First-principles data

We ran r²SCAN with a full core hole on an O atom (neighbours Ga at 1.86 Å (which has 5 O), Ga at 1.89 Å (6 O), Ga at 1.94 Å (5 O)) in amorphous indium gallium oxide with an atomic In:Ga ratio of 1:2 (defect-free, melt-quenched sample 2, broadened by 1 eV, energy scale aligned to the experimental peak of ZnO) (remark: such values missed their lab check; a learned potential made the glass) and found that its rising-edge energy at 0.25 Mb in the O K-edge absorption spectrum is 532.78 eV, its E_centroid (O K-edge XAS, 528–548 eV) is 538.87 eV, its X-ray absorption peak energy E_p (O K edge, 1st of 3 peaks) is 534.3 eV, its photon energy of O K-edge absorption peak 2 of 3 is 539.4 eV and its O K-edge absorption peak energy (3rd of 3 peaks) is 544.7 eV.
We ran r²SCAN with a full core hole on an O atom (neighbours Ga at 1.85 Å (which has 4 O), Zn at 1.98 Å (5 O), In at 2.07 Å (4 O)) in amorphous 2:3:1 indium-gallium-zinc oxide (defect-free, melt-quenched sample 2, broadened by 1 eV, energy scale aligned to the experimental peak of ZnO) (remark: such values missed their lab check; a learned potential made the glass) and found that its rising-edge energy at 0.25 Mb in the O K-edge absorption spectrum is 532.20 eV, its E_centroid (O K-edge XAS, 528–548 eV) is 538.38 eV, its X-ray absorption peak energy E_p (O K edge, 1st of 3 peaks) is 533.9 eV, its photon energy of O K-edge absorption peak 2 of 3 is 537.6 eV and its O K-edge absorption peak energy (3rd of 3 peaks) is 542.0 eV.
When an O atom (neighbours Ga at 1.83 Å (which has 4 O), Zn at 1.94 Å (4 O), Zn at 1.99 Å (4 O)) in amorphous Ga-Zn oxide (Ga:Zn = 1:1) (defect-free, quenched sample 7, 1 eV broadening, energy scale calibrated to ZnO's measured peak) is calculated with LAK with a full core hole on r²SCAN geometries (remark: such values missed their lab check; a learned potential made the glass), the rising-edge energy at 0.25 Mb in the O K-edge absorption spectrum is 532.12 eV, the E_centroid (O K-edge XAS, 528–548 eV) is 538.49 eV, the X-ray absorption peak energy E_p (O K edge, 1st of 2 peaks) is 534.6 eV and the photon energy of O K-edge absorption peak 2 of 2 is 540.8 eV.
We ran r²SCAN with half a core hole on an O atom (neighbours Ga at 1.90 Å (which has 4 O), In at 2.08 Å (7 O), In at 2.16 Å (6 O), In at 2.39 Å (6 O)) in amorphous indium gallium oxide with an atomic In:Ga ratio of 3:1 (defect-free, melt-quenched sample 8, broadened by 1 eV, energy scale aligned to the experimental peak of ZnO) (remark: such values missed their lab check; a learned potential made the glass) and found that its rising-edge energy at 0.25 Mb in the O K-edge absorption spectrum is 532.43 eV, its E_centroid (O K-edge XAS, 528–548 eV) is 538.55 eV, its X-ray absorption peak energy E_p (O K edge, 1st of 2 peaks) is 534.2 eV and its photon energy of O K-edge absorption peak 2 of 2 is 537.8 eV.
When an O atom (neighbours Ga at 1.80 Å (which has 4 O), Ga at 1.88 Å (4 O), In at 2.14 Å (5 O)) in amorphous 2:2:1 indium-gallium-zinc oxide (defect-free, melt-quenched sample 6, broadened by 1 eV, energy scale aligned to the experimental peak of ZnO) is calculated with r²SCAN with half a core hole (remark: such values missed their lab check; a learned potential made the glass), the rising-edge energy at 0.25 Mb in the O K-edge absorption spectrum is 532.58 eV, the E_centroid (O K-edge XAS, 528–548 eV) is 539.23 eV, the X-ray absorption peak energy E_p (O K edge, 1st of 4 peaks) is 533.7 eV, the photon energy of O K-edge absorption peak 2 of 4 is 535.9 eV, the O K-edge absorption peak energy (3rd of 4 peaks) is 538.5 eV and the position of the 4th of 4 absorption peaks at the O K edge is 542.8 eV.
When an O atom (neighbours Zn at 1.83 Å (which has 4 O), Zn at 1.90 Å (4 O), In at 2.04 Å (5 O)) in amorphous In-Ga-Zn oxide (In:Ga:Zn = 1:1:2) (defect-free, quenched sample 6, 1 eV broadening, energy scale calibrated to ZnO's measured peak) is calculated with r²SCAN with a full core hole (remark: such values missed their lab check; a learned potential made the glass), the rising-edge energy at 0.25 Mb in the O K-edge absorption spectrum is 532.06 eV, the E_centroid (O K-edge XAS, 528–548 eV) is 538.25 eV, the X-ray absorption peak energy E_p (O K edge, 1st of 2 peaks) is 536.0 eV and the photon energy of O K-edge absorption peak 2 of 2 is 542.1 eV.
When an O atom (neighbours In at 2.09 Å (which has 5 O), In at 2.10 Å (5 O), Zn at 2.11 Å (5 O), In at 2.20 Å (5 O)) in amorphous indium zinc oxide with an atomic In:Zn ratio of 2:1 (defect-free, melt-quenched sample 3, broadened by 1 eV, energy scale aligned to the experimental peak of ZnO) is calculated with r²SCAN with a full core hole (remark: such values missed their lab check; a learned potential made the glass), the rising-edge energy at 0.25 Mb in the O K-edge absorption spectrum is 531.62 eV, the E_centroid (O K-edge XAS, 528–548 eV) is 538.22 eV, the X-ray absorption peak energy E_p (O K edge, 1st of 3 peaks) is 533.8 eV, the photon energy of O K-edge absorption peak 2 of 3 is 536.4 eV and the O K-edge absorption peak energy (3rd of 3 peaks) is 541.7 eV.
When an O atom (neighbours In at 2.15 Å (which has 6 O), In at 2.20 Å (5 O), In at 2.25 Å (6 O), In at 2.28 Å (6 O)) in amorphous In2O3 (defect-free, quenched sample 6, 1 eV broadening, energy scale calibrated to ZnO's measured peak) is calculated with r²SCAN with half a core hole (remark: such values missed their lab check; a learned potential made the glass), the rising-edge energy at 0.25 Mb in the O K-edge absorption spectrum is 531.38 eV, the E_centroid (O K-edge XAS, 528–548 eV) is 538.22 eV, the X-ray absorption peak energy E_p (O K edge, 1st of 4 peaks) is 533.8 eV, the photon energy of O K-edge absorption peak 2 of 4 is 536.3 eV, the O K-edge absorption peak energy (3rd of 4 peaks) is 540.0 eV and the position of the 4th of 4 absorption peaks at the O K edge is 543.4 eV.
We ran LAK with a full core hole on r²SCAN geometries on an O atom (of a hydroxyl; neighbours Ga at 1.84 Å (which has 4 O), Ga at 1.92 Å (5 O); H at 0.993 Å; 0.99 Å from the defect) at interstitial H (charge +1; as a hydroxyl; nearest metals Ga at 2.3 Å, Ga at 2.4 Å, Ga at 2.6 Å, Ga at 3.3 Å and Ga at 3.3 Å) in amorphous gallium zinc oxide with an atomic Ga:Zn ratio of 2:1 (1 eV line broadening, absolute energy scale set by the measured peak of ZnO) (remark: such values missed their lab check; a learned potential made the glass) and found that its rising-edge energy at 0.25 Mb in the O K-edge absorption spectrum is 534.23 eV, its E_centroid (O K-edge XAS, 528–548 eV) is 539.99 eV, its X-ray absorption peak energy E_p (O K edge, 1st of 2 peaks) is 536.4 eV and its photon energy of O K-edge absorption peak 2 of 2 is 540.3 eV.
We ran LAK with a full core hole on r²SCAN geometries on an O atom (neighbours Ga at 1.93 Å (which has 4 O), Zn at 1.95 Å (4 O), Zn at 2.00 Å (4 O), Zn at 2.11 Å (5 O); 1.43 Å from the defect) at an O vacancy (charge +2; the missing O was bonded to 1 Ga and 3 Zn; nearest metals Ga at 1.8 Å, Zn at 2.2 Å, Zn at 2.3 Å, Zn at 2.3 Å and Zn at 3.1 Å) in amorphous Ga-Zn oxide (Ga:Zn = 1:2) (1 eV broadening, energy scale calibrated to ZnO's measured peak) (remark: such values missed their lab check; a learned potential made the glass) and found that its rising-edge energy at 0.25 Mb in the O K-edge absorption spectrum is 532.36 eV, its E_centroid (O K-edge XAS, 528–548 eV) is 538.67 eV, its X-ray absorption peak energy E_p (O K edge, 1st of 4 peaks) is 533.7 eV, its photon energy of O K-edge absorption peak 2 of 4 is 535.8 eV, its O K-edge absorption peak energy (3rd of 4 peaks) is 538.3 eV and its position of the 4th of 4 absorption peaks at the O K edge is 543.4 eV.
We ran LAK with a full core hole on r²SCAN geometries on an O atom (neighbours Zn at 1.92 Å (which has 4 O), Zn at 1.94 Å (4 O), Zn at 1.97 Å (5 O), Zn at 1.98 Å (4 O)) in amorphous In-Ga-Zn oxide (In:Ga:Zn = 2:1:3) (defect-free, quenched sample 7, 1 eV broadening, energy scale calibrated to ZnO's measured peak) (remark: such values missed their lab check; a learned potential made the glass) and found that its rising-edge energy at 0.25 Mb in the O K-edge absorption spectrum is 531.98 eV, its E_centroid (O K-edge XAS, 528–548 eV) is 538.96 eV, its X-ray absorption peak energy E_p (O K edge, 1st of 3 peaks) is 534.0 eV, its photon energy of O K-edge absorption peak 2 of 3 is 537.9 eV and its O K-edge absorption peak energy (3rd of 3 peaks) is 539.6 eV.
When an O atom (neighbours Ga at 1.87 Å (which has 4 O), Ga at 1.88 Å (5 O), In at 2.22 Å (6 O), Zn at 2.37 Å (4 O)) in a-InGaZnO4 at a low density of 5.24 g/cm³ (defect-free, melt-quenched sample 6, broadened by 1 eV, energy scale aligned to the experimental peak of ZnO) is calculated with r²SCAN with half a core hole (remark: such values missed their lab check; a learned potential made the glass), the rising-edge energy at 0.25 Mb in the O K-edge absorption spectrum is 532.57 eV, the E_centroid (O K-edge XAS, 528–548 eV) is 538.85 eV, the X-ray absorption peak energy E_p (O K edge, 1st of 2 peaks) is 535.7 eV and the photon energy of O K-edge absorption peak 2 of 2 is 538.2 eV.
We ran r²SCAN with a full core hole on an O atom (neighbours Zn at 2.01 Å (which has 4 O), In at 2.03 Å (4 O), In at 2.10 Å (5 O)) in amorphous 2:1:2 indium-gallium-zinc oxide (defect-free, melt-quenched sample 6, broadened by 1 eV, energy scale aligned to the experimental peak of ZnO) (remark: such values missed their lab check; a learned potential made the glass) and found that its rising-edge energy at 0.25 Mb in the O K-edge absorption spectrum is 530.98 eV, its E_centroid (O K-edge XAS, 528–548 eV) is 538.44 eV, its X-ray absorption peak energy E_p (O K edge, 1st of 4 peaks) is 532.2 eV, its photon energy of O K-edge absorption peak 2 of 4 is 538.2 eV, its O K-edge absorption peak energy (3rd of 4 peaks) is 543.6 eV and its position of the 4th of 4 absorption peaks at the O K edge is 546.6 eV.
We ran r²SCAN with half a core hole on an O atom (neighbours In at 2.03 Å (which has 5 O), In at 2.08 Å (3 O), In at 2.09 Å (5 O); 2.55 Å from the defect) at an O vacancy (charge 0; the missing O was bonded to 3 In; nearest metals In at 1.5 Å, In at 2.2 Å, In at 2.6 Å, In at 3.5 Å and Zn at 3.5 Å) in amorphous 5:1:6 indium-gallium-zinc oxide (1 eV line broadening, absolute energy scale set by the measured peak of ZnO) (remark: such values missed their lab check; a learned potential made the glass; includes a lasting rearrangement of the glass) and found that its rising-edge energy at 0.25 Mb in the O K-edge absorption spectrum is 530.64 eV, its E_centroid (O K-edge XAS, 528–548 eV) is 538.69 eV, its X-ray absorption peak energy E_p (O K edge, 1st of 4 peaks) is 533.4 eV, its photon energy of O K-edge absorption peak 2 of 4 is 535.0 eV, its O K-edge absorption peak energy (3rd of 4 peaks) is 540.8 eV and its position of the 4th of 4 absorption peaks at the O K edge is 543.0 eV.
We ran LAK with a full core hole on r²SCAN geometries on an O atom (of a hydroxyl; neighbours Ga at 1.98 Å (which has 4 O), Zn at 2.26 Å (5 O), In at 2.28 Å (6 O); H at 1.016 Å; 1.02 Å from the defect) at interstitial H (charge +1; as a hydroxyl; nearest metals Ga at 2.3 Å, Zn at 2.5 Å, In at 2.7 Å, Ga at 2.7 Å and Zn at 2.8 Å) in amorphous In-Ga-Zn oxide (In:Ga:Zn = 2:1:1) (1 eV broadening, energy scale calibrated to ZnO's measured peak) (remark: such values missed their lab check; a learned potential made the glass) and found that its rising-edge energy at 0.25 Mb in the O K-edge absorption spectrum is 533.70 eV, its E_centroid (O K-edge XAS, 528–548 eV) is 539.49 eV, its X-ray absorption peak energy E_p (O K edge, 1st of 3 peaks) is 536.8 eV, its photon energy of O K-edge absorption peak 2 of 3 is 539.0 eV and its O K-edge absorption peak energy (3rd of 3 peaks) is 545.5 eV.
We ran r²SCAN with half a core hole on an O atom (neighbours Zn at 1.94 Å (which has 4 O), In at 2.13 Å (5 O), In at 2.24 Å (5 O), In at 2.24 Å (6 O)) in amorphous indium zinc oxide with an atomic In:Zn ratio of 1:1 (defect-free, melt-quenched sample 6, broadened by 1 eV, energy scale aligned to the experimental peak of ZnO) (remark: such values missed their lab check; a learned potential made the glass) and found that its rising-edge energy at 0.25 Mb in the O K-edge absorption spectrum is 531.44 eV, its E_centroid (O K-edge XAS, 528–548 eV) is 538.34 eV, its X-ray absorption peak energy E_p (O K edge, 1st of 4 peaks) is 533.7 eV, its photon energy of O K-edge absorption peak 2 of 4 is 537.8 eV, its O K-edge absorption peak energy (3rd of 4 peaks) is 540.3 eV and its position of the 4th of 4 absorption peaks at the O K edge is 545.3 eV.
We ran r²SCAN with a full core hole on an O atom (neighbours Ga at 1.92 Å (which has 5 O), In at 2.11 Å (5 O), In at 2.23 Å (6 O), In at 2.40 Å (4 O); 2.73 Å from the defect) at an O vacancy (charge 0; the missing O was bonded to 2 In and 1 Ga; nearest metals Ga at 1.6 Å, In at 2.0 Å, In at 2.3 Å, In at 3.6 Å and In at 3.7 Å) in amorphous In-Ga oxide (In:Ga = 1:1) (1 eV broadening, energy scale calibrated to ZnO's measured peak) (remark: such values missed their lab check; a learned potential made the glass) and found that its rising-edge energy at 0.25 Mb in the O K-edge absorption spectrum is 531.68 eV, its E_centroid (O K-edge XAS, 528–548 eV) is 538.34 eV, its X-ray absorption peak energy E_p (O K edge, 1st of 2 peaks) is 534.5 eV and its photon energy of O K-edge absorption peak 2 of 2 is 540.2 eV.
We ran LAK with a full core hole on r²SCAN geometries on an O atom (neighbours Zn at 2.01 Å (which has 4 O), Zn at 2.03 Å (4 O), In at 2.21 Å (6 O), In at 2.23 Å (5 O)) in amorphous indium zinc oxide with an atomic In:Zn ratio of 1:2 (defect-free, melt-quenched sample 2, broadened by 1 eV, energy scale aligned to the experimental peak of ZnO) (remark: such values missed their lab check; a learned potential made the glass) and found that its rising-edge energy at 0.25 Mb in the O K-edge absorption spectrum is 531.29 eV, its E_centroid (O K-edge XAS, 528–548 eV) is 538.47 eV, its X-ray absorption peak energy E_p (O K edge, 1st of 3 peaks) is 532.6 eV, its photon energy of O K-edge absorption peak 2 of 3 is 538.3 eV and its O K-edge absorption peak energy (3rd of 3 peaks) is 544.0 eV.
When an O atom (neighbours Ga at 1.79 Å (which has 4 O), Zn at 1.92 Å (5 O), In at 2.20 Å (6 O)) in amorphous In-Ga-Zn oxide (In:Ga:Zn = 5:1:3) (defect-free, quenched sample 5, 1 eV broadening, energy scale calibrated to ZnO's measured peak) is calculated with LAK with a full core hole on r²SCAN geometries (remark: such values missed their lab check; a learned potential made the glass), the rising-edge energy at 0.25 Mb in the O K-edge absorption spectrum is 531.89 eV, the E_centroid (O K-edge XAS, 528–548 eV) is 538.38 eV, the X-ray absorption peak energy E_p (O K edge, 1st of 3 peaks) is 534.3 eV, the photon energy of O K-edge absorption peak 2 of 3 is 539.0 eV and the O K-edge absorption peak energy (3rd of 3 peaks) is 543.0 eV.
When an O atom (neighbours Ga at 1.93 Å (which has 6 O), In at 2.04 Å (6 O), In at 2.13 Å (5 O)) in amorphous indium gallium oxide with an atomic In:Ga ratio of 1:5 (defect-free, melt-quenched sample 7, broadened by 1 eV, energy scale aligned to the experimental peak of ZnO) is calculated with r²SCAN with half a core hole (remark: such values missed their lab check; a learned potential made the glass), the rising-edge energy at 0.25 Mb in the O K-edge absorption spectrum is 531.19 eV, the E_centroid (O K-edge XAS, 528–548 eV) is 538.98 eV, the X-ray absorption peak energy E_p (O K edge, 1st of 3 peaks) is 532.6 eV, the photon energy of O K-edge absorption peak 2 of 3 is 535.6 eV and the O K-edge absorption peak energy (3rd of 3 peaks) is 540.5 eV.
We ran LAK with a full core hole on r²SCAN geometries on an O atom (neighbours Ga at 1.80 Å (which has 4 O), Ga at 1.81 Å (4 O)) in amorphous In-Ga-Zn oxide (In:Ga:Zn = 1:4:1) (defect-free, quenched sample 4, rearranged to a lower form, 1 eV broadening, energy scale calibrated to ZnO's measured peak) (remark: such values missed their lab check; a learned potential made the glass) and found that its rising-edge energy at 0.25 Mb in the O K-edge absorption spectrum is 532.01 eV, its E_centroid (O K-edge XAS, 528–548 eV) is 538.42 eV, its X-ray absorption peak energy E_p (O K edge, 1st of 3 peaks) is 534.6 eV, its photon energy of O K-edge absorption peak 2 of 3 is 537.6 eV and its O K-edge absorption peak energy (3rd of 3 peaks) is 543.4 eV.
We ran r²SCAN with half a core hole on an O atom (neighbours In at 2.12 Å (which has 6 O), In at 2.15 Å (6 O), In at 2.15 Å (6 O), In at 2.49 Å (6 O)) in amorphous 10:1:1 indium-gallium-zinc oxide (defect-free, melt-quenched sample 6, broadened by 1 eV, energy scale aligned to the experimental peak of ZnO) (remark: such values missed their lab check; a learned potential made the glass) and found that its rising-edge energy at 0.25 Mb in the O K-edge absorption spectrum is 530.99 eV, its E_centroid (O K-edge XAS, 528–548 eV) is 538.28 eV, its X-ray absorption peak energy E_p (O K edge, 1st of 2 peaks) is 532.8 eV and its photon energy of O K-edge absorption peak 2 of 2 is 538.4 eV.
When the O atom (of those within 4 Å) whose 1s level changes most at an O vacancy (charge +2) in amorphous 3:2:1 indium-gallium-zinc oxide is calculated with LAK with a full core hole on r²SCAN geometries (remark: such values missed their lab check; a learned potential made the glass; some sites aren't minima in HSE06; some sites include a lasting rearrangement of the glass), the ⟨E_onset⟩ of the O K edge (mean of 36 sites, σ_abs = 0.25 Mb, broadening 1 eV, aligned to exp. ZnO peak) is 531.72 eV, the lowest site-resolved O K-edge NEXAFS onset (36 sites, threshold of 0.25 Mb, spectra broadened by 1 eV and calibrated to the experimental peak of ZnO) is 530.28 eV, the highest O K-edge XAS onset energy among 36 sites (at a cross section of 0.25 Mb, broadened by 1 eV, aligned to the experimental ZnO peak) is 532.92 eV, the SD (1σ) of the O K-edge XANES onset energy over 36 sites is 0.65 eV, the average O K-edge XAS onset for the 4 atoms with 2 In and 1 Ga nearest neighbors (σ_abs = 0.25 Mb, 1 eV broadening, calibrated against the measured peak of ZnO) is 531.58 eV and the mean O K-edge absorption onset over the 5 sites bonded to 2 In, 1 Ga and 1 Zn (cross-section threshold 0.25 Mb, 1 eV broadening, calibrated to the measured ZnO peak) is 531.94 eV.
When an O atom (neighbours Ga at 1.80 Å (which has 4 O), Zn at 1.89 Å (4 O), Zn at 1.98 Å (4 O)) in amorphous gallium zinc oxide with an atomic Ga:Zn ratio of 1:5 (defect-free, melt-quenched sample 3, broadened by 1 eV, energy scale aligned to the experimental peak of ZnO) is calculated with LAK with a full core hole on r²SCAN geometries (remark: such values missed their lab check; a learned potential made the glass), the rising-edge energy at 0.25 Mb in the O K-edge absorption spectrum is 531.95 eV, the E_centroid (O K-edge XAS, 528–548 eV) is 538.50 eV, the X-ray absorption peak energy E_p (O K edge, 1st of 2 peaks) is 536.3 eV and the photon energy of O K-edge absorption peak 2 of 2 is 544.9 eV.
We ran LAK with a full core hole on r²SCAN geometries on an O atom (neighbours Zn at 1.81 Å (which has 3 O), Zn at 1.88 Å (4 O), Zn at 2.06 Å (4 O), Zn at 2.07 Å (4 O); 2.76 Å from the defect) at an O vacancy (charge +2; the missing O was bonded to 1 In and 3 Zn; nearest metals Zn at 2.4 Å, In at 2.4 Å, Zn at 2.5 Å, Zn at 2.7 Å and Zn at 2.9 Å) in amorphous indium zinc oxide with an atomic In:Zn ratio of 1:3 (1 eV line broadening, absolute energy scale set by the measured peak of ZnO) (remark: such values missed their lab check; a learned potential made the glass) and found that its rising-edge energy at 0.25 Mb in the O K-edge absorption spectrum is 531.41 eV, its E_centroid (O K-edge XAS, 528–548 eV) is 538.57 eV and its E_peak of the O K-edge absorption (single peak) is 536.1 eV.
When an O atom (neighbours In at 2.19 Å (which has 6 O), In at 2.20 Å (6 O), In at 2.24 Å (6 O), In at 2.36 Å (6 O), In at 2.46 Å (6 O)) in amorphous 4:1:1 indium-gallium-zinc oxide (defect-free, melt-quenched sample 6, broadened by 1 eV, energy scale aligned to the experimental peak of ZnO) is calculated with r²SCAN with half a core hole (remark: such values missed their lab check; a learned potential made the glass), the rising-edge energy at 0.25 Mb in the O K-edge absorption spectrum is 531.80 eV, the E_centroid (O K-edge XAS, 528–548 eV) is 538.07 eV, the X-ray absorption peak energy E_p (O K edge, 1st of 2 peaks) is 534.1 eV and the photon energy of O K-edge absorption peak 2 of 2 is 537.9 eV.
We ran LAK with a full core hole on r²SCAN geometries on an O atom (neighbours Ga at 1.87 Å (which has 4 O), Ga at 1.91 Å (5 O), Zn at 2.02 Å (4 O)) in amorphous 1:1:4 indium-gallium-zinc oxide (defect-free, melt-quenched sample 6, broadened by 1 eV, energy scale aligned to the experimental peak of ZnO) (remark: such values missed their lab check; a learned potential made the glass) and found that its rising-edge energy at 0.25 Mb in the O K-edge absorption spectrum is 532.53 eV, its E_centroid (O K-edge XAS, 528–548 eV) is 538.48 eV, its X-ray absorption peak energy E_p (O K edge, 1st of 2 peaks) is 534.8 eV and its photon energy of O K-edge absorption peak 2 of 2 is 540.9 eV.
When the O atom (of those within 4 Å) whose 1s level changes most at an O vacancy (charge +2) in amorphous 4:2:3 indium-gallium-zinc oxide is calculated with LAK with a full core hole on r²SCAN geometries (remark: such values missed their lab check; a learned potential made the glass; some sites aren't minima in HSE06; some sites include a lasting rearrangement of the glass), the average O K-edge XAS onset for the 3 atoms with 3 In and 1 Zn nearest neighbors (σ_abs = 0.25 Mb, 1 eV broadening, calibrated against the measured peak of ZnO) is 530.78 eV, the mean O K-edge centroid energy for 24 sites (528–548 eV window, 1 eV broadening, calibrated against the experimental ZnO peak) is 538.37 eV, the lowest O K-edge XAS centroid among 24 sites (528–548 eV window, 1 eV broadening, aligned to the experimental peak of ZnO) is 537.91 eV, the max E_centroid across 24 sites for O K-edge XAS (528–548 eV, 1 eV broadening, calibrated on the measured ZnO peak) is 538.98 eV, the 1-standard-deviation spread in the center of gravity of the O K-edge absorption spectrum over 24 sites is 0.28 eV and the 5-site mean of the normalised first moment M_1/M_0 of the O K-edge XAS for absorbers bonded to 2 In, 1 Ga and 1 Zn (528–548 eV integration window, 1 eV broadening, calibrated against the measured ZnO peak) is 538.50 eV.